Simulation summary

crystal & space group & method & remark & formation energy from the elements [eV atom⁻¹] \\
\hline
Ce2ZnNiN & P4/mmm & HSE06 & - & -0.42 \\
Al2 Ga1 Sb3 & P6_3mc & PBEsol & - & -0.12 \\
Hf3 Se8 Ta1 & R-3m & BEEF-vdW & doubtful: it includes the strain energy of another functional's geometry & -1.14 \\
CsRbOsO4 & C2 & SevenNet-l3i5 (machine-learned potential) & - & -1.35 \\
Cd3Zn3S2Se4 & Cm & vdW-DF3-opt2 & doubtful: it includes the strain energy of another functional's geometry & -0.65 \\
As1 Co1 Ni1 & Pnma & TPSS & doubtful: it includes the strain energy of another functional's geometry & -0.21 \\
MoCr5 & Cmmm & revTPSS & doubtful: it includes the strain energy of another functional's geometry & 0.09 \\
ordered Ti0.75Hf0.25C & Cmmm & PBEsol & - & -0.89 \\